HSE06 hybrid DFT run on orthorhombic AgCuPt2Rb2 (space group Pmmn) finished: theoretical min. direct gap = 0.22 eV, theoretical Eg^SOC = 0.00 eV
HSE06 hybrid DFT run on monoclinic As2Ca4GaLiTe3 (space group P2/m) finished: theoretical min. direct gap = 0.96 eV, theoretical Eg^SOC = 0.77 eV
HSE06 hybrid DFT run on hexagonal LiMgScTe3 (space group P6322) finished: theoretical min. direct gap = 1.82 eV
HSE06 hybrid DFT run on orthorhombic GaInS2 (space group Pmn21) finished: theoretical min. direct gap = 2.85 eV
HSE06 hybrid DFT run on orthorhombic In4S3 (space group Pnnm) finished: theoretical min. direct gap = 1.13 eV, theoretical Eg^SOC = 1.13 eV
HSE06 hybrid DFT run on orthorhombic Bi2WO6 (bismuth tungstate) (space group P212121) finished: theoretical min. direct gap = 3.74 eV, crystal density = 8.84 g/cm3, decomposition energy (negative if stable) = 57 meV atom⁻¹; vs experiment: Bi2WO6 (Pca21): density 9.5 g/cm³
HSE06 hybrid DFT run on orthorhombic Ca2O5Sc2 (space group Pnma) finished: theoretical min. direct gap = 5.33 eV, crystal density = 3.40 g/cm3, decomposition energy (negative if stable) = 71 meV atom⁻¹
HSE06 hybrid DFT run on (CO2)(SO2F2) (space group P42cm) finished: theoretical min. direct gap = 8.17 eV